Computed values

When the Hf1 N5 Nb1 Zr3 (010) surface [Imm2] (4.5 Å thin film) is calculated with r²SCAN, the average nearest-neighbor distance is 2.186 Å, the film thickness (nucleus to nucleus) is 2.767 Å and the shortest interatomic contact is 2.107 Å. When the vanadium(II) oxide (100) surface [P4/nmm] (7.0 Å thin film) is calculated with r2SCAN+D3(BJ), the work function Φ is 3.49 eV. We ran vdW-DF-cx on a Se atom occupying an I lattice site (site 3 of 3) in I6 Lu1 Sb1 [C2] (1 in every 24 substituted) (remark: doubtful: it includes the strain energy of another functional's geometry) and found that its energy of substitution is 1.92 eV. When the (001) surface of CaTl2Br4 [C2/m] (15.8 Å film) is calculated with LDA, the VBM depth below vacuum is 6.27 eV. When S1 Sc2 Te2 [Cm] is calculated with r2SCAN+D3(BJ), the cell parameter a is 14.53 Å, the b lattice parameter is 3.737 Å, the lattice parameter c is 10.02 Å, the crystal density is 4.681 g/cm³, the average nearest-neighbor distance is 2.709 Å and the interaxial angle β in the conventional cell is 100.4 deg. When a neutral Y vacancy in YIn3N4 [Pm-3m] (32-atom cell) is calculated with GGA-PBEsol, the D(E) averaged from about 0.4 eV below to about 0.4 eV above EF is 0.566 states/eV per atom. When a Sn atom occupying a Sb lattice site in full-Heusler MgPd2Sb (1 in every 8 substituted) is calculated with r2SCAN+rVV10+SOC, the energy of substitution is -0.37 eV. When a two-dimensional (2D) nanosheet of manganous bromide [P63mc] (1-layer) is calculated with rev-vdW-DF2, the average nearest-neighbor distance is 2.683 Å, the thickness between the outermost atoms is 3.039 Å and the cell parameter a is 3.830 Å. We ran rMS-RPBEl on a Pt atom occupying a Fe lattice site in L12 Ni3Fe (1 in every 8 substituted) and found that its D(E) averaged from about 0.4 eV below to about 0.4 eV above EF is 0.766 states/eV per atom, its spin polarization near EF is -58.91 %, its net magnetic moment of the simulation cell (spin only) is 38.32 μB and its highest spin moment of any atom is 3.097 μB. When the Al1 Ga1 In2 Te4 (100) surface [C2] (17.6 Å thin film) is calculated with HISS, the calculated Eg^dir is 1.508 eV. We ran r²SCAN on Ge1 Nb5 [Cmmm] and found that its D(E) averaged from about 0.4 eV below to about 0.4 eV above EF is 0.803 states/eV per atom. We ran HSE on the Ni4 Sn6 Y1 (001) surface [I-42m] (13.9 Å thin film) and found that its calculated band gap is 0.00 eV. We ran EAM (force field) on Co12 Ni3 Pd1 [P-6m2] and found that its elastic-constant Debye temperature TD is 396.5 K. When a C atom occupying a Ge lattice site (site 1 of 5) in Ge5 Si2 Sn5 [P3m1] (1 in every 15 substituted) is calculated with r²SCAN, the cell parameter a is 4.188 Å, the lattice parameter c is 20.86 Å, the mean dopant-site bond length (CN = 4) is 2.253 Å and the change in cell volume per atom is -3.144 %. When Ge6 Y5 [Cmmm] is calculated with LDA, the D(E) averaged from about 0.4 eV below to about 0.4 eV above EF is 0.477 states/eV per atom. When the (010) surface of PdSeI2 [P-1] (12.8 Å film) is calculated with HSE, the conduction band minimum below the vacuum level is 5.74 eV. When Ag2 Au2 Sr1 [I4/mmm] is calculated with HSE (remark: doubtful: it includes the strain energy of another functional's geometry), the formation energy from the elements is -0.34 eV atom⁻¹. We ran GGA-PBEsol on a neutral Al-on-P antisite (next to 1 Al and 3 In) in In2Al5P3Sb4 [Cm] (42-atom cell, from the pure elements) (remark: doubtful) and found that its defect formation energy is 2.51 eV. When the B2 AgCd (110) surface (9.4 Å thin film) is calculated with PET-MAD-S 1.6 (machine-learned potential), the surface energy γ is 0.79 J m-2. We ran rVV10 on a Ta atom occupying a W lattice site (site 2 of 2) in Nb2 S7 Te1 W2 [P3m1] (1 in every 6 substituted) and found that its D(E) averaged from about 0.4 eV below to about 0.4 eV above EF is 0.529 states/eV per atom. We ran r2SCAN+D3(BJ) on a Ge atom occupying an Al lattice site in Al1 O3 Sn1 [P-31m] (1 in every 6 substituted) and found that its energy of substitution is 4.87 eV. When the Ge2 Hf1 Ni1 (100) surface [P4/nmm] (7.6 Å thin film) is calculated with GGA-PBEsol, the surface energy γ is 1.79 J m-2. We ran WC on S1 Se2 Si1 Sn2 Te1 [Cm] and found that its calculated band gap is 0.89 eV. We ran GW (G₀W₀@r2SCAN) on a two-dimensional (2D) nanosheet of In2 S5 Si2 Te1 and found that its calculated band gap is 3.32 eV.